Calculated properties

Q: What does HSE06, on the structure from r²SCAN+rVV10 give for monoclinic calcium gold chloride CaAuCl$_{3}$ (P2/m, No. 10)?
A: The electronic permittivity in HSE06 is 2.91.

Task: estimate the HSE06, on the structure from r²SCAN+rVV10 result for rhombohedral lithium gold telluride LiAu$_{3}$Te$_{2}$ (R-3m, No. 166).
Answer: electronic permittivity in HSE06 7.90

Q: What does HSE06, on the structure from r²SCAN+rVV10 give for CsAu3S2 (P-3m1)?
A: The electronic permittivity in HSE06 is 5.19.

Task: estimate the HSE06, on the structure from r²SCAN+rVV10 result for NaAsF6 (R-3).
Answer: electronic permittivity in HSE06 1.87

Q: What does HSE06, on the structure from r²SCAN+rVV10 give for rhombohedral SrGeN$_{2}$ (R-3m, No. 166)?
A: The electronic permittivity in HSE06 is 7.02.

Task: estimate the HSE06, on the structure from r²SCAN result for LuMgF5 (C2/c).
Answer: electronic permittivity in HSE06 2.01

Task: estimate the HSE06, on the structure from r²SCAN result for monoclinic AsPO$_{4}$ (Cc, No. 9).
Answer: electronic permittivity in HSE06 3.12

Q: What does HSE06, on the structure from r²SCAN+rVV10 give for Na3AlF6 (Fm-3m)?
A: The electronic permittivity in HSE06 is 1.79.

Task: estimate the HSE06, on the structure from r²SCAN result for rhombohedral NaSbB$_{2}$O$_{6}$ (R-3, No. 148).
Answer: electronic permittivity in HSE06 2.84

Q: What does HSE06, on the structure from r²SCAN give for monoclinic PtC$_{2}$N$_{2}$ (Cm, No. 8)?
A: The electronic permittivity in HSE06 is 3.26.

Q: What does HSE06, on the structure from r²SCAN give for monoclinic KPt$_{5}$C$_{11}$N$_{11}$ (C2, No. 5)?
A: The electronic permittivity in HSE06 is 3.15.

Q: What does HSE06, on the structure from r²SCAN give for cubic Tl$_{2}$SiF$_{6}$ (Fm-3m, No. 225)?
A: The electronic permittivity in HSE06 is 2.46.

Task: estimate the HSE06, on the structure from r²SCAN result for NaSc(SeO3)2 (Pnma).
Answer: electronic permittivity in HSE06 3.10

Task: estimate the HSE06, on the structure from r²SCAN result for behierite (TaBO$_{4}$).
Answer: electronic permittivity in HSE06 4.48

Task: estimate the HSE06, on the structure from r²SCAN+rVV10 result for BeP2O6 (C2221).
Answer: electronic permittivity in HSE06 2.17

Task: estimate the HSE06, on the structure from r²SCAN result for ZrO(ClO2)2 (C2).
Answer: electronic permittivity in HSE06 2.99

Task: estimate the HSE06, on the structure from r²SCAN result for rhombohedral cesium lithium rhenium oxide CsLi$_{2}$Re$_{3}$O$_{12}$ (R-3c, No. 167).
Answer: electronic permittivity in HSE06 2.44

Q: What does HSE06, on the structure from r²SCAN give for monoclinic AgC$_{2}$O$_{2}$ (C2/m, No. 12)?
A: The electronic permittivity in HSE06 is 3.64.

Q: What does HSE06, on the structure from r²SCAN give for calcium silicofluoride (Fm-3m)?
A: The electronic permittivity in HSE06 is 1.75.

Task: estimate the HSE06, on the structure from r²SCAN result for Li2ZrF6 (P-31m).
Answer: electronic permittivity in HSE06 2.20

Task: estimate the HSE06, on the structure from r²SCAN result for cubic perovskite HgRbF$_{3}$.
Answer: electronic permittivity in HSE06 2.52

Task: estimate the HSE06, on the structure from r²SCAN+rVV10 result for orthorhombic K$_{2}$NaB$_{3}$F$_{12}$ (P2$_{1}$2$_{1}$2$_{1}$, No. 19).
Answer: electronic permittivity in HSE06 1.65

Task: estimate the HSE06, on the structure from r²SCAN+rVV10 result for Ba2PtTe (Fm-3m).
Answer: electronic permittivity in HSE06 10.96

Q: What does HSE06, on the structure from r²SCAN+rVV10 give for K2BeF4 (Pnma)?
A: The electronic permittivity in HSE06 is 1.91.